Formula & Case & Theory & Remark & Base-10 logarithm of the per-site net rate in s⁻¹ at 150 °C, assuming no competing reactions & Base-10 logarithm of the per-site net rate in s⁻¹ at 250 °C, assuming no competing reactions & Base-10 logarithm of the per-site net rate in s⁻¹ at 350 °C, assuming no competing reactions \\
\hline
amorphous SiO2 with 4.1 OH per nm² & reaction [C2F3O2]* + Mo(CO)6 → [C2F3O2]Mo(CO)5* + CO at a full inhibitor layer of CF3COOH (bound by CF3COOH + OH* → C2O2F3* + H2O; 3.4 per nm²), 1.45 nm² cell, gas at 10 Pa & transition-state theory on r²SCAN+rVV10 & not checked against measurements; an unconfirmed saddle; one patch of a glass that a learned potential made; the slab has a lower form; with estimated vibrations & -10.1 & -8.1 & -6.8 \\